Formula & Space group & Case & Functional & Result & measured \\
\hline
CaAlBiO & P63mc & - & r²SCAN & ρ 5.370 g cm⁻³; average nearest-neighbor distance ⟨d_NN⟩ 2.169 Å; a-axis lattice constant 4.190 Å; c-axis lattice parameter 11.88 Å; mean distance d_avg of the 3 nearest atoms from the Bi site 2.689 Å & - \\
ScPt2In & P4/mmm, tetragonal & - & PET-MAD-S 1.6 (machine-learned potential) & formation energy -0.99 eV atom⁻¹ & - \\
HfGaAl & Imma & - & DFT-LDA & mean density of states in a window of roughly ±0.2 eV centred on E_F 0.309 states/eV per atom & - \\
MgZr2Sn & P4/mmm, tetragonal & - & GGA-PBEsol & atomic volume 21.1 Å3/atom & - \\
Sc2Ag3 & I4/mmm, tetragonal & - & SevenNet-0 (machine-learned potential) & second-order elastic constant C44 28.00 GPa; ν_VRH 0.392 & - \\
Sn2O & P-3m1 & - & HSE & calculated electronic band gap 0.00 eV & - \\
SnGe6C & Pm, monoclinic & - & HSE & calculated electronic band gap 0.00 eV & - \\
RbK2H2F & I4/mmm, tetragonal & +1.5% biaxial strain in the (001) plane, other dimensions held & DFT-LDA & energy relative to the unstrained structure 1.825 meV/atom; mean in-plane stress (negative in compression) 0.939 GPa & - \\
LuSi2TaO8 & I-4 & - & GGA-PBEsol & elastic-constant Debye temperature T_D 584.8 K & - \\
CuAuS4Cl2 & C2, monoclinic & - & rVV10 & conduction-band effective mass 0.39 m0 & - \\
Ta3MoCo2 & Fmm2, orthorhombic & - & HSE & mean density of states in a window of roughly ±0.2 eV centred on E_F 0.604 states/eV per atom & - \\
strontium oxide & P6_3/mmc, hexagonal & started as P63/mmc & QSGW & calculated electronic band gap 5.60 eV & SrO (phase not stated): band gap = 5.7 eV (indirect, approximate) \\